An F atom (bonded to Hf of the surface; accepting an H bond from O) of reacted XeF2 (split into Xe (with no bond to the surface) and 2 × F (on Hf)) on hydroxylated monoclinic HfO2(-111), with 2.3 terminal OH, 2.3 bridging OH and 2.3 H2O per nm² (coverage 0.76 per nm²) was studied in r2SCAN on r2SCAN+rVV10 geometries (remark: other products may be lower), where its ground-state Bader charge of F equals -0.76 e, its final-state Bader charge of F, including the core-hole charge equals 0.01 e and its change in adsorbate Bader electron population from the ground state to the core-hole state (overestimates electron transfer) equals 0.22.